First-principles data

compound  space group  functional  ΔHf [eV/atom]
orthorhombic NaZnFe2(PO4)3  P212121  r2SCAN+U  -2.3